{"compound": "gaseous CaEt2", "method": "PBE0-D3(BJ)", "Ca-C distance (centre to ligand) [Å]": 2.344, "intrinsic atomic orbital charge on the central Ca [e]": 1.72, "Bader charge on the central Ca [e]": 1.49}
{"compound": "reaction Al(CH3CH(CH2)CH3)(EtCp)* → Al(EtCp)* + CH3CH(CH2)CH3* on Al/Co-terminated CoAl(110)", "method": "harmonic transition-state theory on optB88-vdW//rev-vdW-DF2", "remark": "the same calculation in rev-vdW-DF2 missed its lab check on barriers", "log10 of the backward rate constant in s⁻¹ (300 °C, per site at unit coverages)": 3.7}
{"compound": "Sc(CH3)Cp2 adsorbed on Al/Sc-terminated Al3Sc(111)", "method": "optB88-vdW//rev-vdW-DF2", "remark": "the same calculation in rev-vdW-DF2 missed its lab check; some starts fell apart, so it may be short-lived", "formation energy (against Sc(s), CH4(g) and H2(g)) [eV]": 8.33}
{"compound": "Mo3Al", "space_group": "Pm-3n", "system": "free-standing 0.19 nm thick (100) film, 1 atomic layer, both faces Al/Mo-terminated, 300 K, current along the less conductive in-plane <100> axis", "method": "RPBE on rescaled r²SCAN geometries", "remark": "not checked against measurements; functionals differ widely on its moments; very sensitive to the Fermi level", "ballistic conductance per width [G₀/nm]": 1.82, "ballistic conductance per cross-sectional area [×10¹⁵ S/m²]": 0.754, "ratio to the bulk's ballistic conductance per area": 1.34, "ratio to the bulk's conductivity (at the same constant relaxation time)": 1.36, "share of the ballistic conductance in the better-conducting spin channel [%]": 50}
{"compound": "ZrN", "space_group": "Fm-3m, No. 225", "system": "W_{Zr} center", "method": "optB86b-vdW on r²SCAN geometries", "remark": "not checked against measurements", "solution energy (against bulk W and bulk Zr) [eV]": 3.81}
{"compound": "Mo(110) surface with a 1/2 ML (2×1) oxygen overlayer in threefold sites", "system": "O atom (bonded to C) of intact adsorbed tricarbonyl(2,3-dimethylbutadiene)ruthenium, coverage 0.89 × 10¹⁴ cm⁻²", "method": "r²SCAN+rVV10", "remark": "at best metastable, as a reacted form is lower", "bond length O-C [Å]": 1.14, "height above the adsorbate-free surface's top heavy atom [Å]": 2.9}
{"compound": "low-density non-crystalline InGaZnO4 (mass density 5.53 g/cm³)", "system": "O atom (bonded to 2 In and 1 Ga; 2.67 Å from the defect) at an O vacancy holding one H (charge -1; as H on metal; the missing O was bonded to 1 In, 1 Ga and 2 Zn; nearest metals Ga at 1.9 Å, Zn at 2.0 Å, In at 2.2 Å, Zn at 2.7 Å and Ga at 3.5 Å)", "method": "HSE06 on r²SCAN geometries", "remark": "such values missed their lab check; a learned potential made the glass; it may ionize in a larger cell; metals trap two of the electrons, and in HSE06 such forms are almost never as stable as charge +1", "quadrupole coupling C_Q of ¹⁷O [MHz]": 4.57}
{"compound": "Ir(CH2CHCH2)* → Ir(CH2CHCH)* + H* on Ir(211)", "method": "optB88-vdW//rev-vdW-DF2", "remark": "the same calculation in rev-vdW-DF2 missed its lab check", "activation barrier from the adsorbed reactant [eV]": 0.56}